First-principles data

- Co3Si [Fm-3m], neutral silicon antisite on the cobalt site (Si_Co) (next to 4 Co and 4 Si), supercell size: 32 atoms: r2SCAN N(E) within ~0.4 eV of EF 0.688 states/eV per atom, spin polarization near the Fermi level -51.90 %, total magnetic moment per cell 30.37 μ_B, maximum local spin moment 1.725 μ_B
- YAgS2 [P-421m], (001) face, 16.3 Å thick film: PBEsol ionization energy 5.3 eV
- Zn2SiO4 [I-42d], Pb substituting for Zn, 1 in 8: RS-DDH computed width of the largest electronic gap close to EF 4.666 eV, computed gap between the highest occupied and lowest unoccupied levels 4.666 eV [expt.: undoped Zn2SiO4 (willemite, R-3): band gap = 5.4 eV]
- WMo2S3Te3 [Cm]: HSE06+D3(BJ) computed E_gap 1.0 eV
- SrCa3Zn [Cm], (010) face, 4.1 Å thick film: PBEsol (remark: doubtful) N(E) within ~0.2 eV of EF 1.012 states/eV per atom
- RbSnCl2I [P-1]: PBEsol computed minimum direct band gap 1.707 eV
- InAl3N3P [Pm], neutral aluminum-site vacancy (V_Al) (site 1 of 3), supercell size: 32 atoms: PBEsol (remark: doubtful: the moment doesn't fit the electron count, so bands are partly filled on this k-mesh) total magnetic moment per cell 0.848 μ_B, maximum local spin moment 0.216 μ_B
- La5GaTe8 [I-4], yttrium incorporated on the lanthanum sublattice (Y_La) (site 2 of 2), 1-in-10 replacement: r2SCAN+SOC (remark: doubtful: it includes the strain energy of another functional's geometry) substitution energy E_sub 0.8 eV
- Zn2SSe [Pm], fluorine incorporated on the sulfur sublattice (F_S) (site 3 of 3), 1-in-6 replacement: HSE06 computed width of the largest electronic gap close to EF 1.589 eV, computed gap between the highest occupied and lowest unoccupied levels 0.000 eV
- Ga4GeSb2Te [I-42m], (100) face, 9.0 Å thick film: r2SCAN ionization energy 4.4 eV
- Al3AsSb2 [Pm]: r2SCAN unit-cell edge length a 7.368 angstrom, unit-cell edge length b 4.251 angstrom, c 10.40 angstrom
- Cd4ZnSeTe4 [Cm], aluminum incorporated on the cadmium sublattice (Al_Cd) (site 3 of 4), 25% Al substitution: rev-vdW-DF2 computed width of the largest electronic gap close to EF 0.544 eV, computed gap between the highest occupied and lowest unoccupied levels 0.000 eV
- ScAlO3 perovskite [Pnma], germanium incorporated on the aluminum sublattice (Ge_Al), 25% Ge substitution: LDA (remark: doubtful) total magnetic moment per cell 0.225 μ_B, maximum local spin moment 0.059 μ_B
- Hf3Zr2S8Te2 [Cm], nanosheet, 2-layer-thick film: HSE12 ionization energy 5.6 eV
- Zr3Ni2Si4 [C2/m], neutral silicon-site vacancy (V_Si) (4-fold site), supercell size: 27 atoms: r2SCAN average outward breathing displacement of the defect's nearest neighbours -0.037 angstrom, largest host-atom relaxation distance 0.150 angstrom
- Cd8S5Te3 [Cm], neutral sulfur-site vacancy (V_S) (site 2 of 5), 32-atom supercell, elemental reference states: rev-vdW-DF2 (remark: doubtful: it includes the strain energy of another functional's geometry) defect formation energy 2.8 eV
- YSn [P21/m]: HSE06 N(E) within ~0.4 eV of EF 0.449 states/eV per atom, GH 38.46 GPa, modulus of elasticity (Hill average) 97.46 GPa, Poisson's ratio (Hill) 0.267, longitudinal wave velocity of the polycrystalline aggregate 4.383 km/s, transverse sound velocity vt of the polycrystalline aggregate 2.471 km/s
- MgZn2Se3 [I-4m2], (100) surface, 4.0 Å film: HSE06 computed minimum direct band gap 3.539 eV
- CdSiAsP [I212121]: r2SCAN ε(0) 13
- LiFeCl4 [I-4], (100) face, 11.1 Å thick film: PBEsol specific surface energy 0.1 J/m^2
- SrZnCl4 [I41/a]: PBEsol+D3(BJ) formation energy -2.1 eV atom⁻¹
- HfPd6Ag [P4/mmm], gold incorporated on the silver sublattice (Au_Ag), 1-in-4 replacement: PBEsol substitution energy E_sub -0.2 eV
- Ti5Al2C3 MAX phase, nitrogen incorporated on the carbon sublattice (N_C) (site 2 of 2), 16.7% N substitution: r2SCAN N(E) within ~0.4 eV of EF 0.344 states/eV per atom
- wolframite-type GaTaO4 [P2/c], Ni substituting for Ga, 12.5% Ni: r2SCAN total magnetic moment per cell 3 μ_B, maximum local spin moment 2.017 μ_B
- TiIrCo2 [P4/mmm], zirconium incorporated on the titanium sublattice (Zr_Ti), 1-in-8 replacement: r2SCAN unit-cell edge length a 3.678 angstrom, c 3.672 angstrom, mean dopant–neighbour distance over the 12 closest atoms 2.656 angstrom, ΔV/V (per-atom volumes) 1.394 %
- CrPt6Sb [P4/mmm], neutral antimony-site vacancy (V_Sb), 32-atom supercell, elemental reference states: r2SCAN defect formation energy 1.2 eV
- Sc2ZrIn, slab cut parallel to the (100) plane, ~13 Å slab cut parallel to the {110} planes of the tetragonal parent structure: PBEsol N(E) within ~0.2 eV of EF 1.511 states/eV per atom
- InGa4Sb5 [I-4], lead incorporated on the gallium sublattice (Pb_Ga), 1-in-12 replacement: r2SCAN unit-cell edge length a 9.921 angstrom, c 6.279 angstrom, mean dopant–neighbour distance over the 4 closest atoms 2.940 angstrom, ΔV/V (per-atom volumes) 3.008 %
- TaNb2Mo3Co15Pt3 [P1]: PET-OMat-S (machine-learned potential) B0 228 GPa
- HgZn5Se6 [P1], neutral mercury antisite on the zinc site (Hg_Zn) (site 1 of 5), 24-atom supercell, elemental reference states: PET-OMAD-S+D3(BJ) (machine-learned potential) defect formation energy 1.0 eV
- As2O3, neutral oxygen-site vacancy (V_O) (site 1 of 3) in a sheet, O-rich limit, 20-atom supercell: PBEsol defect formation energy 2.9 eV
- Cu3SbSe4 [Pmn21], tellurium incorporated on the selenium sublattice (Te_Se) (site 1 of 3), 1-in-16 replacement: PET-OMAD-S (machine-learned potential) substitution energy E_sub 0.4 eV